Calculated properties

## GeZr2S3Se3 in P3m1, under biaxial strain of +1.5% in the (10-10) plane
r²SCAN+rVV10 results
lattice constant c: 18.24 Å
density: 4.575 g/cm³
mean distance to the nearest neighbour: 2.558 Å
shortest distance from Se to its first shell of neighbours: 2.555 Å
longest distance from Se to its first shell of neighbours: 2.690 Å
strain normal to the (10-10) plane: -0.528 %